Computed values

Formula, Symmetry, System, Method, Remark, Result
TaMn4Mo5, P4/mmm, -, r2SCAN, doubtful, second-order elastic constant C13 115.1 GPa; second-order elastic constant C33 209.4 GPa; second-order elastic constant C44 49.89 GPa; largest single-site spin moment (m_max) 2.831 Bohr magnetons; Poisson's ratio from the Hill-averaged bulk and shear moduli 0.357; polycrystalline P-wave velocity 4.724 km/s
Pb2BO3Br, P321, -, AM05, -, second-order elastic constant C13 12.11 GPa; second-order elastic constant C33 30.67 GPa; second-order elastic constant C44 9.97 GPa; Poisson's ratio from the Hill-averaged bulk and shear moduli 0.305; polycrystalline P-wave velocity 2.704 km/s; aggregate shear-wave velocity VS 1.433 km/s
MgNiGa, I4mm, on the lattice of MgPdGa, PBEsol, -, second-order elastic constant C13 32.18 GPa; second-order elastic constant C33 75.74 GPa; second-order elastic constant C44 51.67 GPa; Poisson's ratio from the Hill-averaged bulk and shear moduli 0.254
calcium nickel nitride CaNiN, P4/mmm, -, r2SCAN, -, second-order elastic constant C13 34.57 GPa; second-order elastic constant C33 518.0 GPa; second-order elastic constant C44 30.18 GPa; Poisson's ratio from the Hill-averaged bulk and shear moduli 0.271; polycrystalline P-wave velocity 6.690 km/s; aggregate shear-wave velocity VS 3.750 km/s
intermetallic CoRh4, I4/m, using the IrRh4 cell parameters, PBEsol, -, second-order elastic constant C13 150.9 GPa; second-order elastic constant C33 332.0 GPa; second-order elastic constant C44 161.4 GPa; largest single-site spin moment (m_max) 1.754 Bohr magnetons; Poisson's ratio from the Hill-averaged bulk and shear moduli 0.246; polycrystalline P-wave velocity 5.789 km/s
beryllium mercury zinc telluride BeHg2ZnTe4, P-4m2, -, PBEsol, -, second-order elastic constant C13 39.87 GPa; second-order elastic constant C33 67.20 GPa; second-order elastic constant C44 27.16 GPa; Poisson's ratio from the Hill-averaged bulk and shear moduli 0.317; polycrystalline P-wave velocity 3.276 km/s; aggregate shear-wave velocity VS 1.695 km/s
calcium indium aluminum fluoride CaInAlF6, P312, -, r2SCAN, -, second-order elastic constant C13 24.01 GPa; second-order elastic constant C33 30.81 GPa; second-order elastic constant C44 9.83 GPa; Poisson's ratio from the Hill-averaged bulk and shear moduli 0.386; polycrystalline P-wave velocity 3.870 km/s; aggregate shear-wave velocity VS 1.668 km/s
intermetallic V2CrMn, P4/mmm, -, HISS, -, second-order elastic constant C13 145.2 GPa; second-order elastic constant C33 529.9 GPa; second-order elastic constant C44 15.70 GPa; Poisson's ratio from the Hill-averaged bulk and shear moduli 0.396; polycrystalline P-wave velocity 6.831 km/s; aggregate shear-wave velocity VS 2.832 km/s
La2CdZnAs2O2, P-4m2, -, PBEsol, -, second-order elastic constant C13 44.89 GPa; second-order elastic constant C33 90.14 GPa; second-order elastic constant C44 27.53 GPa; Poisson's ratio from the Hill-averaged bulk and shear moduli 0.281; polycrystalline P-wave velocity 4.222 km/s; aggregate shear-wave velocity VS 2.330 km/s
MnCd2, P4/mmm, on the lattice of MnAl2, PBEsol, -, second-order elastic constant C13 184.1 GPa; second-order elastic constant C33 365.0 GPa; second-order elastic constant C44 103.1 GPa; largest single-site spin moment (m_max) 2.275 Bohr magnetons; Poisson's ratio from the Hill-averaged bulk and shear moduli 0.348; polycrystalline P-wave velocity 5.795 km/s
Al5PSb4, I-4, -, PBEsol, -, second-order elastic constant C13 44.76 GPa; second-order elastic constant C33 88.22 GPa; second-order elastic constant C44 40.19 GPa; Poisson's ratio from the Hill-averaged bulk and shear moduli 0.275; HV (empirical estimate) 4.736 GPa; polycrystalline P-wave velocity 5.039 km/s
gold scandium oxide AuScO2, R-3m, -, PBEsol, -, second-order elastic constant C13 119.1 GPa; second-order elastic constant C33 386.2 GPa; second-order elastic constant C44 18.50 GPa; Poisson's ratio from the Hill-averaged bulk and shear moduli 0.368; polycrystalline P-wave velocity 4.985 km/s; aggregate shear-wave velocity VS 2.275 km/s
MgSn3C4N8, R-3m, -, PBEsol, -, second-order elastic constant C13 60.16 GPa; second-order elastic constant C33 192.9 GPa; second-order elastic constant C44 20.30 GPa; Poisson's ratio from the Hill-averaged bulk and shear moduli 0.343; polycrystalline P-wave velocity 5.177 km/s; aggregate shear-wave velocity VS 2.534 km/s
intermetallic AlPd2Cu, P4/mmm, -, PBEsol, -, second-order elastic constant C13 153.7 GPa; second-order elastic constant C33 229.2 GPa; second-order elastic constant C44 107.0 GPa; Poisson's ratio from the Hill-averaged bulk and shear moduli 0.312; polycrystalline P-wave velocity 5.528 km/s; aggregate shear-wave velocity VS 2.892 km/s
TiRuCu, I4mm, -, r2SCAN, -, second-order elastic constant C13 147.2 GPa; second-order elastic constant C33 241.3 GPa; second-order elastic constant C44 66.74 GPa; Poisson's ratio from the Hill-averaged bulk and shear moduli 0.338; polycrystalline P-wave velocity 5.742 km/s; aggregate shear-wave velocity VS 2.839 km/s
CsRbBr2I4, R-3m, -, PBEsol, -, second-order elastic constant C13 0.14 GPa; second-order elastic constant C33 30.30 GPa; second-order elastic constant C44 2.30 GPa; Poisson's ratio from the Hill-averaged bulk and shear moduli 0.319; polycrystalline P-wave velocity 1.770 km/s; aggregate shear-wave velocity VS 0.912 km/s